Simulation summary

Crystal; Symmetry; System; Theory; Result
rhombohedral hafnium tin oxide (HfSnO4); R-3m; -; DFT-PBE; hole mass (harmonic mean over directions) 1.135 m_e
tetragonal intermetallic Ba3La2Bi3; P-4m2; constrained to the Ba3Ca2Bi3 lattice; DFT-PBE; "mean distance to the nearest neighbour 3.545 Å; mean distance from the La site to its first shell of neighbours 3.495 Å"